When LaIrGa3 (I4mm) is calculated with HSE06 hybrid DFT, the near-Fermi-level density of states (DOS, window half-width ≈ 0.2 eV) is 0.489 states/eV per atom.
We ran DFT (PBEsol) on tetragonal Cr4IrRh3 (No. 139) and found that its near-Fermi-level density of states (DOS, window half-width ≈ 0.4 eV) is 1.074 states/eV per atom, its Hill shear modulus is 174.4 GPa, its isotropic Young's modulus in the Voigt–Reuss–Hill (VRH) scheme is 438.9 GPa, its highest Γ-point phonon frequency of the simulation cell is 262.5 cm⁻¹, its VRH Poisson's ratio is 0.259 and its longitudinal wave velocity of the polycrystalline aggregate is 6.746 km s⁻¹.
We ran MS2 on orthorhombic Cs2CaClI3 (No. 71) (remark: doubtful: it includes the strain energy of another functional's geometry) and found that its ΔH_f is -1.97 eV/atom.
We ran r²SCAN+rVV10 on orthorhombic WOF3 (No. 63) and found that its unit cell dimension b is 5.514 angstrom, its c lattice constant is 5.498 angstrom, its density is 6.923 g/cm^3, its nearest-neighbor distance averaged over all atoms is 1.892 angstrom, its minimum distance from W to its nearest neighbors is 1.842 angstrom and its largest W–ligand distance in the first coordination shell is 2.057 angstrom.